## Y2Ni2Cu3 [C2/m], (100) surface, 8.8 Å film
r2SCAN+rVV10 results
surface energy: 1.38 J/m²

## F6TaTl [No. 225]
SevenNet-l3i5 (machine-learned potential) results
elastic constant C11: 30.61 GPa
elastic constant C12: 7.14 GPa
elastic constant C44: 0.06 GPa

## Cu2Sc3 (101) surface [No. 123], thickness t = 12.6 Å
BEEF-vdW results
density of states within about 0.2 eV of the Fermi level: 1.159 states/eV per atom

## O5RuW [No. 38], selenium incorporated on the oxygen sublattice (next to 2 Ru and 1 W), 1-in-20 replacement
r2SCAN-L results
remark: doubtful: the cells may differ in a second way, such as a distortion that only some of them made, so their differences needn't come from the stated change
density of states within about 0.4 eV of the Fermi level: 0.238 states/eV per atom

## AgCu8NiPt2 [No. 10], neutral carbon interstitial defect, supercell of 24 atoms
r2SCAN results
density of states within about 0.4 eV of the Fermi level: 0.307 states/eV per atom

## Br2I4Rb2Tc (110) surface [No. 12], thickness t = 12.3 Å
HSE06 results
work function: 5.66 eV

## V5Co8 [R-3m], (10-11) surface, 3.9 Å film
r2SCAN results
remark: doubtful
surface energy: 2.72 J/m²

## SiS2 [P21/c], Te substituting for S (site 2 of 2), 1 in 24
r2SCAN+D3(BJ) results
lattice constant a: 6.286 Å
lattice constant b: 7.818 Å
lattice constant c: 5.916 Å
mean distance from the doped site to its 2 nearest neighbours: 2.468 Å
change in volume per atom: 2.960 %

## Cd2P4PbSn [No. 82]
PET-MAD-S 1.6 (machine-learned potential) results
energy of formation: -0.08 eV per atom

## GdO3Sc (001) surface [No. 11], thickness t = 12.0 Å
HSE12s results
ionization potential: 6.65 eV

## Cl2Li (100) surface [No. 2], thickness t = 10.5 Å
PBEsol results
mean distance to the nearest neighbour: 2.245 Å
distance between the film's outermost nuclei: 8.460 Å
shortest distance between two atoms: 2.051 Å

## Al6CoNiPt2 [No. 6]
PET-OMat-S (machine-learned potential) results
volume: 15.1 Å³ per atom

## Pt5Ta (110) surface [No. 12], thickness t = 14.1 Å
EAM (force field) results
surface energy: 2.17 J/m²

## Co5Ir [No. 8]
r2SCAN results
density of states within about 0.4 eV of the Fermi level: 0.864 states/eV per atom
spin polarisation near the Fermi level: -53.58 %
largest spin moment on one atom: 1.947 μB

## In2PbTe4Th [No. 10], iodine incorporated on the tellurium sublattice (next to 3 In, 2 Pb and 1 Th), 1-in-16 replacement
r2SCAN results
remark: doubtful: the moment doesn't fit the electron count, so bands are partly filled on this k-mesh
theoretical widest gap near the Fermi level: 0.607 eV
theoretical gap between filled and empty levels: 0.000 eV

## Ir2NiPd (11-20) surface [No. 166], thickness t = 6.7 Å
r2SCAN results
density of states within about 0.2 eV of the Fermi level: 1.684 states/eV per atom

## PdSe [No. 84], iron incorporated on the palladium sublattice (site 2 of 3), 1-in-16 replacement
r2SCAN results
density of states within about 0.4 eV of the Fermi level: 0.254 states/eV per atom
spin polarisation near the Fermi level: -38.76 %
net spin moment of the cell: 2.495 μB
largest spin moment on one atom: 2.703 μB

## reidite (O4SiZr), chromium incorporated on the silicon sublattice, 1-in-8 replacement
HSE06 results
substitution energy: 3.31 eV

## Al2GaP2Sb [No. 8]
HSE06 results
theoretical widest gap near the Fermi level: 1.592 eV
theoretical gap between filled and empty levels: 1.592 eV

## IrRh2Al8 [P1], neutral N interstitial, 33-atom cell, from the pure elements
r2SCAN results
defect formation energy: -0.05 eV

## Cl2Cs2F4Ti (010) surface [No. 12], thickness t = 6.9 Å
PBEsol results
surface energy: 0.12 J/m²

## InRuZr [No. 63]
HSE06 results
theoretical band gap: 0.00 eV

## Ge2SSe [No. 14], 2D slab, layer count 2
rev-vdW-DF2 results
cleavage energy: 0.52 J/m²

## Cu3MoTe4 [No. 215], iodine incorporated on the tellurium sublattice, 1-in-16 replacement
r2SCAN results
substitution energy: 0.75 eV